DFT results

1. In₄As₂PSb in I4̄: HSE06 density 5.402 g/cm³, mean distance to the nearest neighbour 2.629 Å, lattice constant a 6.166 Å, lattice constant c 12.32 Å, mean distance from the In site to its 4 nearest neighbours 2.671 Å
2. Ti₃S₂Se₄ in P3m1: rVV10 density 4.483 g/cm³, mean distance to the nearest neighbour 2.518 Å, lattice constant a 3.526 Å, lattice constant c 18.01 Å, mean distance from the Ti site to its 6 nearest neighbours 2.537 Å
3. NaCuHgSiS₄ in I4̄: r2SCAN density 4.282 g/cm³, mean distance to the nearest neighbour 2.284 Å, lattice constant a 5.588 Å, lattice constant c 11.02 Å, mean distance from the Na site to its 4 nearest neighbours 2.641 Å
4. Mg₂Au₄Se₃S₅ in P1: HSE06 density 7.165 g/cm³, mean distance to the nearest neighbour 2.411 Å, lattice constant a 6.820 Å, lattice constant b 6.832 Å, lattice constant c 7.730 Å, mean distance from Se to its 2 nearest neighbours 2.472 Å